amorphous SiO2 with 4.1 OH per nm², band of the O-H stretch of hydrogen-bonded OH bonded to Si (the 3rd highest in wavenumber of 3 such; one mode per cell) at the reacting site after the step O-H* + SiMe3(NMe2) → O-SiMe2(NMe2)* + CH4, 1.5 nm² cell; rev-vdW-DF2 (remark: not checked against measurements; one small patch, and a learned potential made the glass; the product may have lower forms); infrared intensity (per cell, field normal to the surface) 310 km/mol
Si(100)-(2×1), with one H on each dimer atom, band of the twist of CH2 bonded to C and Si (mixed with the rock of CH3 bonded to C; the higher in wavenumber of 2 such; one mode per cell) at the reacting site after the step Si-H* + Si(nPr)Cl3 → Si-Si(nPr)Cl2* + HCl, 1.2 nm² cell; r²SCAN+rVV10 (remark: not checked against measurements; this method's intensities are noisy on Si and Ge, and weak ones by twofold or more; the product may have lower forms); infrared intensity (per cell, field normal to the surface) 0.3 km/mol